Simulation summary

[rev-vdW-DF2] CHCCCHCHC adsorbed on Ir(211) precovered with 5.5 O per nm², 1.09 nm² cell: minimum bond length from adsorbed-species carbon to surface iridium = 1.95 Å, length of the longest C-C bond within the adsorbed species = 1.45 Å, longest intra-adsorbate C-H bond length = 1.10 Å
[rev-vdW-DF2] cyclic fragment cyclo[CH2CH2CH2CH2CH2CH2CHCH] on the Si-terminated IrSi(011) slab (cell axes b < a < c): minimum bond length from adsorbed-species carbon to surface iridium = 2.22 Å, minimum bond length from adsorbed-species carbon to surface silicon = 1.90 Å, length of the longest C-C bond within the adsorbed species = 1.54 Å
[rev-vdW-DF2] Al/Ir-terminated IrAl(110) with adsorbed CH3C(CH)CH2: minimum bond length from adsorbed-species carbon to surface iridium = 2.09 Å, minimum bond length from adsorbed-species carbon to surface aluminum = 2.29 Å, length of the longest C-C bond within the adsorbed species = 1.50 Å